crystal  space group  functional  color coordinate L*  a* (CIELAB colour)  b* value  chroma (C*_ab)
monoclinic Sn3IrLa2  Cm  r2SCAN  77  2  2  3
hexagonal ZnTi4SiN2  P-6m2  r2SCAN  77  0.00  2  2
orthorhombic Al2MgY2  Cmmm  r2SCAN  80  3  10  10
tetragonal AuPt3Mg4  P4/mmm  r2SCAN  86  1  2  2